CsMg2Cd2As3 (P-4m2)
functional: WC
formation energy: -0.47 eV per atom

RbKZnSe (F-43m), lattice fixed to that of RbKZnTe
functional: AM05+U
bulk modulus: 8 GPa

Cu2HgSnS2Te2 (Fmm2)
functional: r2SCAN+D3(BJ)
density of states within about 0.2 eV of the Fermi level: 0.069 states/eV per atom

Ge2As2Te5 (P-3m1), +1.5% [0001] uniaxial strain
functional: HSE06
theoretical band gap: 0.61 eV

NbCo4Ge3 (I4/mmm)
functional: PBEsol
density of states within about 0.2 eV of the Fermi level: 0.745 states/eV per atom
spin polarisation near the Fermi level: 5.68 %
shear modulus (Hill average): 47.67 GPa
Young's modulus (Hill average): 132.7 GPa
elastic constant C11: 268.9 GPa
elastic constant C12: 157.1 GPa

ordered Hf0.25Zr0.5Ti0.25Te2 (P2/m), at 8 GPa
functional: r2SCAN+D3(BJ)
density of states within about 0.4 eV of the Fermi level: 0.318 states/eV per atom

ZrGa2-type TiAl2, strained +4.5% in shear between [001] and [010]
functional: PBEsol
density of states within about 0.2 eV of the Fermi level: 0.452 states/eV per atom
energy relative to the unstrained cell: 10.23 meV/atom
shear stress: 4.703 GPa

ordered PbZr0.5Ti0.5O3 (Fm-3m)
functional: r2SCAN
lattice constant a: 8.093 Å
density: 8.139 g/cm³
mean distance to the nearest neighbour: 2.154 Å

Ba3Sr3Ir3Al2Ga (Cm)
functional: LDA
density of states within about 0.4 eV of the Fermi level: 0.831 states/eV per atom

Ru3Zn (Imm2)
functional: PBEsol
formation energy: 0.14 eV per atom

C2N4O4S3 (C2/c), at 4.5 GPa
functional: HSE06+D3
longest distance from O to its first shell of neighbours: 1.228 Å
change in volume: -19.32 %

Ag3Cu5 (P2/m), +1.5% biaxial strain parallel to (001)
functional: r2SCAN
longest distance from Ag to its first shell of neighbours: 2.833 Å
strain normal to the (001) plane: -2.088 %

GeCl2Br2 (C2/c)
functional: r2SCAN+D3(BJ)
volume: 31.6 Å³ per atom

Mn2V2Cr3Ru (Pmmm)
functional: PBEsol+SOC
remark: doubtful
density of states within about 0.2 eV of the Fermi level: 0.824 states/eV per atom
largest spin moment on one atom: 2.266 μB
largest orbital moment on one atom, in size: 0.024 μB

Mn2Rh3Bi (P-3m1)
functional: PBEsol+SOC
net magnetic moment: 1.54 μB per atom

Pb5SnSe6 (C2/m)
functional: MACE-MPA-0 (machine-learned potential)
formation energy: -0.55 eV per atom

P4SO6 (P2_1/c), at 3 GPa
functional: HSE06+D3(BJ)
remark: without LO-TO splitting
highest zone-center phonon frequency: 1020 cm⁻¹

TaSn3SSe7 (P3m1), (0001)-plane biaxial strain: +1%, cell clamped out of plane
functional: SCAN
density of states within about 0.4 eV of the Fermi level: 0.217 states/eV per atom

In2SnSe (Pmn21)
functional: MACE-MPA-0 (machine-learned potential)
volume: 34.0 Å³ per atom

Pt7Ni4 (P-1)
functional: r2SCAN
spin polarisation near the Fermi level: -46.28 %
largest spin moment on one atom: 1.020 μB

Sc2S2Se (R3m)
functional: vdW-DF
mean electron effective mass: 0.84 electron masses

Pb3Si3N8 (P-6)
functional: PET-MAD-S 1.6 (machine-learned potential)
volume: 13.9 Å³ per atom

ZrCr2AlC2 (P6_3/mmc)
functional: PET-OMat-S (machine-learned potential)
formation energy: -0.33 eV per atom

Ag3POTe3 (Cm)
functional: MACE-MPA-0 (machine-learned potential)
lowest optical phonon at the zone centre (negative if imaginary): 20.46 cm⁻¹

FeTe (Fm-3m)
functional: WC
remark: not the ground state
net magnetic moment: 1.32 μB per atom

VFe6Ni7 (P4/mmm)
functional: PET-OMat-S (machine-learned potential)
lowest optical phonon at the zone centre (negative if imaginary): 49.43 cm⁻¹

Sc3S4 (C2/m), (010)-plane biaxial strain: -2.25%, cell clamped out of plane
functional: r2SCAN
mean distance to the nearest neighbour: 2.525 Å
shortest distance from Sc to its first shell of neighbours: 2.501 Å
longest distance from Sc to its first shell of neighbours: 2.593 Å

MgCd3TeSe3 (R3m)
functional: r2SCAN
mean electron effective mass: 0.13 electron masses

BeHg4Se5 (I-4)
functional: PBEsol
formation energy: -0.30 eV per atom

TiGe2O6 (P-31m), lattice fixed to that of ZrGe2O6
functional: r2SCAN
mean electron effective mass: 1.56 electron masses

ordered Cu2Si0.5Ge0.5S3 (P1)
functional: HSE06
remark: doubtful: it includes the strain energy of another functional's geometry
formation energy: -0.49 eV per atom

HfTi2C2 (P3m1)
functional: PBEsol
density of states within about 0.2 eV of the Fermi level: 0.367 states/eV per atom